crystal  symmetry  functional  calculated smallest direct band-gap energy Eg,dir [eV]  QP weight at the VBM  quasiparticle weight at the conduction band minimum
In₄SbAs₃  No. 215  GW (G0W0@HSE06)  0.20  0.74  0.76